Calculated properties

HSE06 run on Cd2BeO3 (Cmc21), (110) surface, ending in O over Cd, from the bulk band edges finished: conduction band minimum below the vacuum level = 3.99 eV
r2SCAN run on CsB9H14(100) (P-1, triclinic), H (out of BH) termination above 2 H (out of B2H5), half a layer of H, half a layer of H, B2H3 (out of B2H5), B, B (out of BH) and BH, from the bulk band edges finished: conduction band minimum below the vacuum level = 2.03 eV
HSE06 run on AgBiCr4O14 (I4), (100) surface, ending in O over O, half a plane of O and Cr, from the bulk band edges finished: conduction band minimum below the vacuum level = 6.03 eV
r2SCAN run on baddeleyite-type ScOF(11-1), F termination above O, from the bulk band edges finished: conduction band minimum below the vacuum level = 2.17 eV
r2SCAN run on Nb2Ir2InSb (I-42d), (001) surface, ending in 2 Ir over Nb2InSb, from the bulk band edges finished: conduction band minimum below the vacuum level = 4.15 eV
HSE06 run on ordered AlAs0.5P0.5(001) (P-4m2, tetragonal), half a layer of Al termination above As, from the bulk band edges finished: conduction band minimum below the vacuum level = 3.82 eV
HSE06 run on Y2Cu(SO4)2(TeO3)2(010) (P-1, triclinic), O termination above O and Te, from the bulk band edges finished: conduction band minimum below the vacuum level = 3.98 eV
r2SCAN+rVV10 run on Y5GaS9(010) (P-1, triclinic), Y termination above Ga, from the bulk band edges finished: conduction band minimum below the vacuum level = 2.63 eV
r2SCAN run on Rb2KBiF6(100) (Fm-3m, cubic), half a layer of Rb termination above F, from the bulk band edges finished: conduction band minimum below the vacuum level = -0.10 eV
HSE06 run on FeNbO4 (C2/m), (010) surface, ending in half a plane of FeNbO4 over FeNbO4, from the bulk band edges finished: conduction band minimum below the vacuum level = 3.99 eV
r2SCAN+rVV10 run on Sb2Se3(100) (Fdd2, orthorhombic), Sb termination above Se, from the bulk band edges finished: conduction band minimum below the vacuum level = 4.12 eV [experimental value: Sb2Se3 (Pnma): electron affinity 4.15 eV]
r2SCAN+U run on CaV3O8(001) (C2/m, monoclinic), half a layer of Ca termination above O, from the bulk band edges finished: conduction band minimum below the vacuum level = 4.21 eV
HSE06 run on C4H8CuN4O8(100) (C2/c, monoclinic), H2O3 termination above N and O, from the bulk band edges finished: conduction band minimum below the vacuum level = 4.08 eV
r2SCAN run on ilmenite-type ZnGeO3 (R-3), (10-14) surface, ending in O over 2 O, from the bulk band edges finished: conduction band minimum below the vacuum level = 4.82 eV
HSE06 run on InSbS(100) (C2/m, monoclinic), S termination above Sb, from the bulk band edges finished: conduction band minimum below the vacuum level = 3.84 eV
r2SCAN run on ScAl(BO3)2(2-1-16) (R-3, rhombohedral), O termination above B, O, O, O, ScAl and O, from the bulk band edges finished: conduction band minimum below the vacuum level = 2.55 eV